First-principles data

Task: estimate the r2SCAN with HSE06's shift result for amorphous Si0.5Al0.32Y0.18O0.751N0.666 (remark: a learned potential made the glass).
Answer: calculated Tauc band gap 4.72 eV and n (λ = 633 nm) 1.892

Q: What does DFT-r2SCAN give for amorphous 96.9SiO2·3.1La2O3 (remark: a learned potential made the glass)?
A: The static dielectric constant is 4.27.